Calculated properties

Formula & System & Theory & Remark & Al 2p core-electron binding energy shift ΔCEBE referenced to defect-free bulk (initial-state model, mean of 2 atoms at a distance of 1.9 Å from the defect centre) [eV] & Al 2p core-electron binding energy shift ΔCEBE referenced to defect-free bulk (initial-state model, mean of 2 atoms at a distance of 2.7 Å from the defect centre) [eV] & Al 2p core-electron binding energy shift ΔCEBE referenced to defect-free bulk (initial-state model, mean of 2 atoms at a distance of 3.1 Å from the defect centre) [eV] \\
\hline
sapphire (alumina) & nitrogen-vacancy pair ($\mathrm{N_{O}}$–$\mathrm{V_{O}}$), charge state +3 & r2SCAN meta-GGA & such values missed their lab check, which had only other elements & 0.70 & 1.47 & 1.40 \\